crystal, case, theory, remark, "total infrared stretching intensity after the reaction step, polarised perpendicular to the surface [km/mol]"
otherwise H-covered Si(110), "those unreacted Si-H bonds that were held in place (8 per cell) around the step SiH2Cl* → SiH* + HCl(g) (at two bonded surface atoms (Si-SiH2Cl and Si-H)), 1.3 nm² cell", finite-field PBEsol, not checked against measurements; the product may have lower forms; each bond is taken as a local mode, 43